Simulation summary

crystal	space group	case	functional	summed spin population Σρ(Hf) [electrons]	summed spin population Σρ(O) [electrons]	summed spin population Σρ(Ti) [electrons]
monoclinic HfO2	P21/c	defect pair of a Ti substitutional on Hf and an O monovacancy, q = -1, S = 1/2, 3-fold coordinated O site with a mean Hf–O distance of 2.08 Å, approximate C1 symmetry	hybrid DFT (HSE06)	-0.11	0.06	1.06